Simulation summary

r²SCAN+rVV10 gives the band of the antisymmetric Si-O stretch of OH bonded to Si (mixed with the bend of OH bonded to Si; motion of the slab's own bonds; one mode per cell) at the reacting site before the step O-H* + SiMe3Cl → O-SiMe3* + HCl on amorphous SiO2 with 4.1 OH/nm² (1.5 nm² surface cell) (remark: not checked against measurements; one small patch, and a learned potential made the glass) an infrared band strength per cell for out-of-plane polarisation of 39 km/mol.
DFT (PBEsol) gives the band of the symmetric N-C stretch of CH3 bonded to N (mixed with the rock of CH3 bonded to N; one mode per cell) at the reacting site after the step SiMe3(NMe2) → SiMe3* + NMe2* on clean alpha-Al2O3 (0001) (1.4 nm² surface cell) (remark: not checked against measurements; the product may have lower forms; rough, from few k-points) an I_IR per cell (in-plane, x + y) of 17 km/mol.
DFT (PBEsol) predicts that the band of the Si-Cl stretch of Cl bonded to Si (one mode per cell) at the reacting site after the step SiH2Cl2(g) → SiH2Cl* + Cl* (at two bonded surface atoms (bare Ge and bare Ge)) on otherwise H-covered Si(110) (1.3 nm² cell) (remark: not checked against measurements; the product may have lower forms) has an infrared band strength per cell for out-of-plane polarisation of 25 km/mol.
DFT (PBEsol) gives the band of the twist of CH2 bonded to C and Si (mixed with the rock of CH3 bonded to C; the lower in wavenumber of 2 such; one mode per cell) at the reacting site after the step N-H* + Si(nPr)Cl3 → N-Si(nPr)Cl2* + HCl on β-Si3N4(0001) with 6.0 NH2/nm² and 6.0 NH/nm² (1.5 nm² surface cell) (remark: not checked against measurements; the product may have lower forms) an infrared band strength per cell for out-of-plane polarisation of 3.6 km/mol.